Relaxed structures from a DFT study of C on Ga's site at the Ga core of the Frank partial of vacancy type in GaAs (F-43m)

They can include metastable forms and reference structures, such as a clean host or a free molecule. Learned potentials proposed many of the starting structures, and made any amorphous part.

The defect in the dipole's cell (As308CGa307, charge -1), relaxed in r2SCAN:
616
Lattice="21.3215 -21.2769 -1.8854 20.0624 21.2769 1.9412 0 0 16.0337" pbc="T T T"
Ga 30.454 -3.456 -0.248
As 23.982 -11.858 0.047
Ga 26.303 -11 0.026
As 26.324 -8.532 0.035
Ga 28.575 -7.512 0.006
As 33.078 -7.455 0.045
Ga 7.866 -6.653 0.036
Ga 35.28 -6.263 0.037
As 7.915 -4.181 0.025
As 35.287 -3.743 0.037
Ga 10.278 -3.626 -0.036
Ga 3.355 -2.963 0.022
Ga 37.64 -2.866 0.041
As 3.499 -0.476 0.036
As 37.714 -0.369 0.033
As 19.106 -18.351 0.079
Ga 21.492 -17.581 0.085
As 21.586 -15.116 0.065
Ga 23.945 -14.325 0.055
Ga 16.922 -14.135 0.066
As 16.99 -11.662 0.063
Ga 19.338 -10.962 0.061
Ga 12.427 -10.421 0.07
As 19.378 -8.509 0.061
As 12.445 -7.963 0.083
Ga 21.702 -7.755 0.056
Ga 14.813 -7.4 0.055
As 21.713 -5.31 0.062
As 28.582 -5.075 0.063
As 14.846 -4.967 0.059
Ga 24.014 -4.527 0.069
Ga 17.193 -4.334 0.066
As 24.129 -2.097 0.09
As 17.25 -1.915 0.086
Ga 19.57 -1.183 0.065
Ga 12.699 -0.601 0.094
Ga 26.404 -1.216 0.229
Ga 14.951 2.114 0.215
As 12.596 1.731 0.868
Ga 9.47 7.585 1.782
As 31.753 -4.063 1.87
Ga 31.759 0.744 1.912
As 7.36 6.191 1.934
As 14.092 7.656 1.92
As 9.531 10.044 1.869
As 16.311 11.02 1.941
Ga 11.689 11.34 1.922
As 18.641 14.314 1.944
As 21.048 17.556 1.948
Ga 27.459 -14.276 2.029
As 27.477 -11.772 2.035
Ga 29.687 -10.59 2.003
As 29.768 -8.12 2.021
Ga 25.152 -7.762 2.044
As 8.959 -7.581 2.048
Ga 31.838 -6.625 1.963
As 4.508 -3.844 2.024
Ga 6.896 -3.174 2.028
Ga 34.013 -2.937 2.009
As 7.174 -0.657 2.018
As 34.061 -0.344 2.001
Ga 4.814 0.315 2.014
Ga 38.948 0.444 2.036
As 4.968 2.818 2.004
As 32.1 3.314 1.957
Ga 7.374 3.611 2.012
Ga 34.486 3.955 1.994
As 25.295 4.356 2.033
As 18.536 4.516 2.042
Ga 27.652 4.877 2.002
Ga 20.826 5.293 2.026
As 34.624 6.461 1.999
As 27.726 7.321 1.992
As 20.845 7.733 1.988
Ga 30.099 7.844 2.005
Ga 23.161 8.468 1.991
Ga 16.34 8.579 1.959
As 30.122 10.303 1.993
As 23.189 10.912 1.974
Ga 25.53 11.587 1.981
Ga 18.616 11.858 1.956
As 25.565 14.038 1.969
Ga 20.98 15.096 1.957
As 22.68 -18.411 2.093
Ga 17.922 -17.506 2.077
As 25.119 -15.144 2.061
As 18.054 -15.027 2.07
Ga 20.416 -14.286 2.069
As 20.476 -11.823 2.063
As 13.538 -11.366 2.061
Ga 22.813 -11.047 2.053
Ga 15.889 -10.737 2.066
As 22.842 -8.591 2.055
As 15.917 -8.284 2.069
Ga 18.264 -7.635 2.065
Ga 11.308 -6.977 2.058
As 25.149 -5.319 2.062
As 18.288 -5.197 2.072
As 11.323 -4.491 2.065
Ga 20.603 -4.462 2.067
Ga 27.399 -4.363 2.076
Ga 13.731 -4.123 2.064
As 20.667 -2.025 2.072
As 13.702 -1.726 2.072
Ga 22.971 -1.26 2.073
Ga 16.08 -1.082 2.076
As 22.977 1.17 2.057
As 16.252 1.31 2.091
Ga 25.286 1.952 2.069
Ga 18.52 2.085 2.062
Ga 13.993 5.262 2.125
As 27.64 -1.958 2.209
As 11.567 4.75 2.534
As 12.742 1.495 3.385
As 10.847 6.891 3.656
Ga 12.899 8.278 3.906
As 12.9 10.709 3.921
Ga 15.138 11.771 3.943
As 15.153 14.246 3.931
Ga 17.469 15.12 3.945
As 17.509 17.589 3.933
Ga 19.874 18.391 3.947
As 19.97 20.87 3.938
Ga 26.276 -11.033 4.043
Ga 12.432 -10.414 4.05
As 26.287 -8.577 4.048
As 12.444 -7.956 4.038
Ga 28.519 -7.57 4.025
As 33.033 -7.392 3.969
Ga 35.263 -6.256 4.033
Ga 30.56 -3.817 4.01
As 35.267 -3.739 4.008
Ga 3.356 -2.967 4.021
Ga 37.626 -2.861 4.036
Ga 29.459 -1.7 4.02
As 3.503 -0.481 3.993
As 37.699 -0.364 4.032
Ga 1.163 0.391 3.985
As 30.504 0.464 4.019
Ga 35.337 0.496 4.014
Ga 15.04 2.107 4.028
As 8.553 2.613 4.041
As 35.6 3.024 4.01
Ga 3.748 3.653 3.989
As 28.714 4.075 4.04
As 21.91 4.446 4.039
Ga 31.108 4.388 3.99
Ga 24.218 5.188 4.05
Ga 17.433 5.338 4.046
As 31.204 6.87 3.993
Ga 33.559 7.445 4.004
As 24.269 7.616 4
As 17.44 7.772 3.983
Ga 26.614 8.246 3.976
Ga 19.738 8.576 3.995
As 26.644 10.686 3.977
As 19.751 11.025 3.968
Ga 29.016 11.233 3.993
Ga 22.078 11.786 3.976
As 22.123 14.244 3.964
Ga 24.476 14.957 3.975
As 19.1 -18.354 4.085
Ga 21.487 -17.59 4.095
As 21.577 -15.126 4.076
Ga 23.934 -14.342 4.069
Ga 16.935 -14.123 4.072
As 23.961 -11.879 4.06
As 16.995 -11.657 4.068
Ga 19.341 -10.962 4.068
As 19.374 -8.513 4.068
Ga 21.697 -7.766 4.061
Ga 14.808 -7.385 4.079
Ga 7.86 -6.648 4.052
As 21.699 -5.325 4.069
As 28.525 -5.182 4.052
As 14.832 -4.947 4.092
Ga 23.997 -4.548 4.066
Ga 17.182 -4.335 4.077
As 7.902 -4.173 4.057
As 24.012 -2.12 4.106
As 17.224 -1.915 4.068
Ga 26.279 -1.302 4.112
Ga 19.532 -1.174 4.061
Ga 12.71 -0.791 4.135
Ga 8.249 0.109 4.144
As 26.355 1.096 4.072
As 19.55 1.257 4.096
Ga 21.851 2.011 4.058
As 15.168 4.501 4.086
Ga 10.269 -3.65 4.172
Ga 11.027 3.094 4.248
As 10.353 -1.23 4.814
Ga 28.576 1.78 4.792
Ga 9.554 7.346 5.778
As 9.598 9.899 5.818
As 7.347 6.154 5.895
As 13.995 7.522 5.938
Ga 11.669 11.371 5.887
Ga 27.492 -14.306 6.043
As 27.491 -11.802 6.033
Ga 29.72 -10.659 5.952
As 29.783 -8.189 5.996
Ga 31.899 -6.768 6.015
As 31.901 -4.268 6
As 4.473 -3.86 6.033
Ga 34.076 -2.969 6.028
As 34.123 -0.359 6.028
Ga 4.666 0.335 6.022
Ga 38.953 0.441 6.04
Ga 31.92 0.836 6.013
As 4.951 2.82 5.992
As 32.145 3.377 6.009
Ga 7.374 3.604 6.012
Ga 34.513 3.997 6.017
As 25.33 4.33 6.034
Ga 27.663 5.033 6.024
Ga 20.81 5.282 6.048
As 34.642 6.487 6.013
As 27.709 7.432 6.005
As 20.859 7.725 5.998
Ga 30.107 7.841 5.994
Ga 16.253 8.511 5.977
Ga 23.171 8.471 6.004
As 30.131 10.304 5.993
As 23.19 10.913 5.985
As 16.285 10.974 5.955
Ga 25.537 11.567 5.988
Ga 18.595 11.835 5.968
As 25.565 14.024 5.982
As 18.631 14.298 5.953
Ga 20.972 15.087 5.963
As 21.047 17.55 5.951
As 22.688 -18.411 6.103
Ga 17.929 -17.502 6.088
As 25.135 -15.15 6.07
As 18.056 -15.021 6.08
Ga 20.416 -14.284 6.079
As 20.475 -11.82 6.073
As 13.532 -11.335 6.069
Ga 22.81 -11.045 6.065
Ga 15.892 -10.744 6.072
As 22.84 -8.589 6.065
As 15.918 -8.299 6.073
Ga 25.15 -7.756 6.053
As 8.974 -7.591 6.052
Ga 18.262 -7.64 6.074
Ga 11.358 -7.104 6.07
As 25.157 -5.311 6.06
As 18.279 -5.206 6.08
As 11.409 -4.675 6.08
Ga 20.592 -4.471 6.073
Ga 27.42 -4.367 6.052
Ga 13.745 -4.02 6.1
Ga 6.838 -3.175 6.058
As 20.599 -2.036 6.084
As 27.714 -1.943 6.083
As 13.855 -1.575 6.146
Ga 22.89 -1.264 6.083
Ga 16.205 -1.04 6.1
As 6.924 -0.642 6.079
As 22.923 1.163 6.063
As 16.052 1.364 6.138
Ga 25.208 1.901 6.052
Ga 18.386 2.1 6.088
As 18.508 4.527 6.073
Ga 13.898 5.075 6.074
As 12.104 3.436 6.384
As 10.381 -1.194 7.341
Ga 28.6 1.784 7.27
As 10.698 6.88 7.837
Ga 12.821 8.229 7.919
As 12.855 10.697 7.905
Ga 15.105 11.76 7.943
As 15.135 14.243 7.928
Ga 17.458 15.121 7.947
As 17.5 17.593 7.933
Ga 19.875 18.394 7.95
As 19.992 20.873 7.943
Ga 26.29 -11.034 8.042
As 26.296 -8.579 8.048
Ga 28.546 -7.608 8.014
As 33.067 -7.447 8.033
As 28.535 -5.209 8.032
As 7.916 -4.182 8.042
Ga 30.567 -3.846 7.996
As 35.288 -3.745 8.045
Ga 10.278 -3.627 7.981
Ga 3.354 -2.963 8.037
As 37.715 -0.366 8.049
Ga 8.334 0.206 7.958
Ga 1.159 0.392 8.023
As 30.539 0.477 8.028
Ga 35.362 0.496 8.037
As 26.38 1.112 8.028
As 8.583 2.825 8.04
As 35.613 3.029 8.022
Ga 3.765 3.651 7.997
As 28.729 4.087 8.005
As 21.922 4.44 8.049
Ga 31.117 4.448 8.002
Ga 24.228 5.177 8.025
As 31.207 6.91 8.005
Ga 33.565 7.474 8.011
As 24.271 7.608 8.014
As 17.448 7.773 7.979
Ga 26.613 8.252 8.028
Ga 19.744 8.574 7.991
As 26.641 10.688 8.005
As 19.752 11.022 7.974
Ga 29.014 11.226 7.997
Ga 22.077 11.783 7.985
As 22.114 14.238 7.972
Ga 24.464 14.945 7.98
As 19.104 -18.35 8.095
Ga 21.489 -17.585 8.1
As 21.582 -15.122 8.082
Ga 23.939 -14.338 8.071
Ga 16.943 -14.112 8.085
As 23.97 -11.875 8.064
As 16.999 -11.647 8.081
Ga 19.345 -10.956 8.077
Ga 12.43 -10.417 8.086
As 19.377 -8.508 8.078
As 12.446 -7.96 8.1
Ga 21.699 -7.76 8.069
Ga 14.814 -7.399 8.073
Ga 7.867 -6.655 8.052
Ga 35.276 -6.267 8.052
As 21.702 -5.319 8.074
As 14.846 -4.966 8.079
Ga 24.002 -4.545 8.059
Ga 17.192 -4.335 8.09
Ga 37.642 -2.863 8.054
As 24.036 -2.115 8.054
As 17.243 -1.915 8.125
Ga 26.301 -1.281 8.065
Ga 19.56 -1.18 8.122
Ga 12.702 -0.601 8.115
As 3.497 -0.477 8.05
As 19.562 1.251 8.066
Ga 21.861 2.004 8.071
As 15.111 4.516 8.117
Ga 17.388 5.342 8.081
Ga 29.516 -1.705 8.175
Ga 14.951 2.111 8.237
Ga 10.725 4.371 8.154
As 12.595 1.731 8.888
Ga 9.469 7.582 9.803
As 14.084 7.666 9.925
As 9.529 10.041 9.894
Ga 11.684 11.346 9.919
Ga 27.459 -14.28 10.05
Ga 29.685 -10.598 10.035
Ga 31.893 -6.763 10.044
Ga 27.405 -4.372 10.012
As 31.885 -4.259 10.015
As 4.506 -3.844 10.04
Ga 6.895 -3.174 10.043
Ga 34.059 -2.952 10.042
As 27.682 -1.963 9.957
As 7.173 -0.657 10.034
As 34.086 -0.326 10.037
Ga 4.813 0.314 10.03
Ga 31.897 0.959 10.023
Ga 25.309 1.925 10.043
As 4.966 2.817 10.02
As 32.159 3.451 10.024
Ga 7.373 3.611 10.029
Ga 34.538 4.016 10.026
As 25.308 4.338 10.046
Ga 27.655 4.9 10.034
Ga 20.827 5.294 10.049
As 7.358 6.189 9.953
As 34.651 6.504 10.018
As 27.728 7.337 10.017
As 20.847 7.734 10.009
Ga 30.105 7.845 10.012
Ga 23.163 8.467 10.014
Ga 16.335 8.582 9.972
As 30.125 10.305 10.006
As 23.19 10.912 9.994
As 16.305 11.023 9.952
Ga 25.532 11.585 10.001
Ga 18.612 11.86 9.971
As 25.566 14.036 9.988
As 18.637 14.316 9.956
Ga 20.977 15.097 9.972
As 21.046 17.557 9.961
As 22.679 -18.411 10.11
Ga 17.934 -17.5 10.099
As 25.118 -15.145 10.08
As 18.063 -15.02 10.089
Ga 20.423 -14.282 10.088
As 20.481 -11.818 10.081
As 27.475 -11.776 10.056
As 13.549 -11.345 10.08
Ga 22.817 -11.044 10.071
Ga 15.901 -10.722 10.085
As 22.845 -8.588 10.07
As 15.926 -8.271 10.089
As 29.757 -8.133 10.051
Ga 25.154 -7.761 10.056
As 8.959 -7.582 10.065
Ga 18.275 -7.625 10.085
Ga 11.309 -6.977 10.076
As 25.151 -5.316 10.058
As 18.302 -5.188 10.093
As 11.323 -4.491 10.083
Ga 20.619 -4.454 10.087
Ga 13.732 -4.122 10.085
As 20.723 -2.019 10.111
As 13.703 -1.726 10.098
Ga 23.051 -1.264 10.12
Ga 16.081 -1.082 10.112
Ga 38.952 0.446 10.054
As 22.995 1.166 10.074
As 16.251 1.311 10.115
Ga 18.52 2.087 10.088
As 18.536 4.517 10.064
Ga 13.988 5.27 10.135
As 11.565 4.75 10.549
As 12.74 1.496 11.404
As 10.846 6.889 11.676
Ga 12.897 8.282 11.915
As 12.893 10.712 11.927
As 15.153 14.243 11.944
As 17.511 17.59 11.947
Ga 28.521 -7.5 12.044
As 33.08 -7.468 12.041
Ga 30.591 -3.838 12.022
As 35.297 -3.746 12.04
Ga 3.356 -2.967 12.037
As 3.504 -0.481 12.01
Ga 1.164 0.391 12.003
Ga 35.36 0.497 12.045
Ga 15.035 2.114 12.046
As 35.617 3.035 12.035
Ga 3.747 3.652 12.006
Ga 31.139 4.464 12.044
As 31.215 6.924 12.022
Ga 33.578 7.471 12.025
As 24.275 7.604 12.017
As 17.436 7.776 11.998
Ga 26.618 8.243 12.007
Ga 19.735 8.579 12.011
As 26.646 10.683 12
As 19.748 11.028 11.983
Ga 29.017 11.233 12.009
Ga 15.134 11.767 11.958
Ga 22.076 11.787 11.993
As 22.121 14.245 11.979
Ga 24.475 14.958 11.991
Ga 17.47 15.121 11.96
Ga 19.876 18.392 11.961
As 19.972 20.87 11.955
As 19.108 -18.352 12.107
Ga 21.493 -17.586 12.115
As 21.583 -15.121 12.096
Ga 23.939 -14.334 12.088
Ga 16.949 -14.108 12.091
As 23.969 -11.867 12.079
As 17.008 -11.642 12.086
Ga 26.283 -11.013 12.062
Ga 19.354 -10.947 12.086
Ga 12.435 -10.408 12.07
As 19.393 -8.495 12.086
As 26.299 -8.549 12.067
As 12.448 -7.951 12.057
Ga 21.719 -7.743 12.078
Ga 14.813 -7.38 12.099
Ga 7.859 -6.649 12.068
Ga 35.281 -6.271 12.059
As 21.739 -5.297 12.085
As 28.496 -5.087 12.066
As 14.84 -4.942 12.111
Ga 24.043 -4.509 12.071
Ga 17.191 -4.331 12.097
As 7.9 -4.173 12.073
Ga 37.647 -2.86 12.061
As 24.271 -2.084 12.113
As 17.254 -1.911 12.093
Ga 19.574 -1.178 12.092
Ga 26.636 -1.233 12.089
As 37.715 -0.363 12.056
As 30.593 0.517 12.051
As 26.411 1.139 12.067
As 19.562 1.255 12.115
Ga 21.865 2.005 12.073
As 8.551 2.613 12.058
As 28.755 4.094 12.056
As 21.917 4.44 12.058
As 15.162 4.509 12.099
Ga 24.228 5.171 12.064
Ga 17.428 5.343 12.062
Ga 10.268 -3.651 12.189
Ga 12.704 -0.79 12.153
Ga 8.246 0.109 12.16
Ga 11.024 3.094 12.264
As 10.348 -1.23 12.83
Ga 28.626 1.8 12.802
Ga 30.192 -1.674 12.94
Ga 9.555 7.344 13.802
As 9.596 9.894 13.85
As 7.347 6.154 13.916
Ga 11.691 11.319 13.929
Ga 29.711 -10.633 13.972
As 29.772 -8.153 14.015
As 31.939 -4.343 14.032
Ga 34.079 -2.989 14.047
As 34.112 -0.347 14.041
Ga 4.666 0.336 14.041
As 4.951 2.82 14.01
Ga 7.374 3.604 14.031
Ga 34.545 4.02 14.043
As 25.346 4.314 14.049
As 34.657 6.507 14.032
As 27.715 7.409 14.032
As 13.991 7.529 13.952
As 20.857 7.725 14.011
Ga 30.104 7.861 14.022
Ga 16.25 8.513 13.992
Ga 23.171 8.467 14.017
As 30.131 10.317 14.016
As 23.19 10.91 13.999
As 16.283 10.975 13.97
Ga 25.535 11.568 14.006
Ga 18.593 11.836 13.984
As 25.563 14.024 13.999
As 18.631 14.299 13.969
Ga 20.972 15.088 13.979
As 21.047 17.552 13.968
As 22.692 -18.409 14.123
Ga 17.934 -17.502 14.108
As 25.138 -15.144 14.088
As 18.058 -15.021 14.097
Ga 20.418 -14.279 14.097
Ga 27.494 -14.298 14.062
As 20.48 -11.814 14.091
As 27.491 -11.788 14.052
As 13.535 -11.334 14.088
Ga 22.816 -11.034 14.083
Ga 15.895 -10.741 14.091
As 22.85 -8.575 14.084
As 15.926 -8.295 14.09
Ga 25.16 -7.74 14.076
As 8.973 -7.588 14.071
Ga 18.271 -7.632 14.091
Ga 11.357 -7.103 14.088
Ga 31.92 -6.813 14.061
As 25.153 -5.288 14.088
As 18.298 -5.197 14.096
As 11.409 -4.674 14.096
Ga 20.615 -4.461 14.088
Ga 27.414 -4.363 14.123
Ga 13.744 -4.019 14.116
As 4.471 -3.859 14.05
Ga 6.837 -3.175 14.075
As 20.704 -2.03 14.092
Ga 23.039 -1.278 14.086
Ga 16.203 -1.037 14.106
As 6.923 -0.642 14.096
Ga 38.962 0.442 14.063
Ga 31.939 0.953 14.057
As 22.942 1.151 14.073
Ga 25.223 1.881 14.063
Ga 18.389 2.102 14.099
As 32.17 3.453 14.063
As 18.506 4.529 14.086
Ga 27.686 5 14.055
Ga 13.895 5.08 14.089
Ga 20.809 5.282 14.059
As 13.854 -1.573 14.159
As 16.053 1.367 14.15
As 27.783 -1.922 14.35
As 12.104 3.437 14.399
C 29.814 -1.679 14.934
Ga 28.592 1.7 15.272
As 10.379 -1.194 15.356
As 30.389 0.091 15.819
As 10.703 6.872 15.857
As 12.87 10.674 15.949
Ga 8.333 0.205 15.976
Ga 1.162 0.393 16.043
Ga 35.356 0.484 16.041
As 35.621 3.017 16.038
Ga 3.768 3.654 16.016
As 28.754 4.013 16.028
Ga 31.119 4.472 16.043
Ga 24.228 5.171 16.033
As 31.202 6.926 16.032
Ga 33.565 7.472 16.034
As 24.271 7.604 16.026
As 17.447 7.774 15.994
Ga 12.829 8.212 15.95
Ga 26.613 8.247 16.043
Ga 19.742 8.575 16.004
As 26.64 10.684 16.021
As 19.751 11.023 15.989
Ga 29.011 11.23 16.019
Ga 15.112 11.754 15.966
Ga 22.076 11.782 15.999
As 15.147 14.237 15.955
As 22.114 14.238 15.988
Ga 24.463 14.947 15.996
Ga 17.466 15.12 15.968
As 17.51 17.591 15.958
Ga 19.88 18.394 15.971
As 19.998 20.873 15.963
As 19.566 1.25 16.072
As 26.364 1.152 16.082
Ga 21.867 2.002 16.079
As 8.584 2.823 16.058
As 21.921 4.438 16.057
As 15.108 4.519 16.132
Ga 17.386 5.343 16.095
Ga 10.727 4.366 16.173
